Simulation summary

- rock-salt MgO, defect pair of a N-on-O substitution and the H interstitial, charge +1, spin 1/2, about Cs symmetry, nucleus: Mg with 1 H at 1.94 Å, 5 O at 1.96 to 2.14 Å and 1 N at 2.29 Å, 2.29 Å from the atom with the most spin, mean of 2 alike: DD-PBE0 on HSE06 geometries (remark: the isotropic part lacks core polarization) isotropic part of the ²⁵Mg hyperfine tensor 2.41 MHz, b(²⁵Mg) = (A∥ − a)/2 -0.68 MHz